Calculated properties

anti-Th3P4-type Gd₄Sb₃, Zr_{Gd}, substitution level 1/16; DFT-LDA; DOS within ~0.4 eV of E_F: 2.595 states/eV per atom; spin polarisation in the vicinity of the Fermi level: -69.05 %; total spin moment per cell: 107.8 Bohr magnetons; largest atomic spin magnetic moment: 7.005 Bohr magnetons
NiPdSr₂As₄ [Pm, #6]; r²SCAN; DOS within ~0.4 eV of E_F: 0.384 states/eV per atom
Pt₄TiSe₅Te₅ [P3m1, #156], Tiᵢ×, 45-atom host supercell; r²SCAN+D3(BJ); DOS within ~0.4 eV of E_F: 0.390 states/eV per atom; spin polarisation in the vicinity of the Fermi level: 23.39 %; total spin moment per cell: 3.304 Bohr magnetons; largest atomic spin magnetic moment: 1.012 Bohr magnetons
MoVTa₂C₂ [P3m1, #156], W_{V}, substitution level 1/4; HISS; DOS within ~0.4 eV of E_F: 0.323 states/eV per atom
ordered Hf₀.₂₅Zr₀.₇₅P [P3m1, #156], V_{P}× (site 2 of 4), 32-atom host supercell; r²SCAN+D3(BJ); DOS within ~0.4 eV of E_F: 0.346 states/eV per atom
AuPd₆Sb₂ [C2/m, #12], V_{Sb}×, 36-atom host supercell; r²SCAN; DOS within ~0.4 eV of E_F: 0.427 states/eV per atom
Pt₃LaB [P4mm, #99], Au_{Pt} (9-fold site), with 5.56% gold; OFR2; DOS within ~0.4 eV of E_F: 0.291 states/eV per atom
Ir₂WV [P4/mmm, #123], Heᵢ×, 32-atom host supercell; vdW-DF3-opt1; DOS within ~0.4 eV of E_F: 0.757 states/eV per atom
AlTi₃C [Pm3̄m, #221], Zn_{Ti}, substitution level 1/24; r²SCAN; DOS within ~0.4 eV of E_F: 0.617 states/eV per atom
NiAs-type PdTe, Si_{Pd}, substitution level 1/16; HSE; DOS within ~0.4 eV of E_F: 0.445 states/eV per atom
MoCoP₂ [P6₃/mmc, #194]; DFT-LDA; DOS within ~0.4 eV of E_F: 0.411 states/eV per atom
BiInAuAgSn [P3m1, #156]; vdW-DF3-opt2; DOS within ~0.4 eV of E_F: 0.410 states/eV per atom